{"formula": "lead selenite", "sg": "No. 11", "xc": "r2SCAN+rVV10", "hole mass in the heaviest direction [mₑ]": 7.53, "holes' distance to the next band at their edge [eV]": 0.61, "electrons' least distance to the next band, among the states near their edge [eV]": 0.43, "holes' least distance to the next band, among the states near their edge [eV]": 0.24}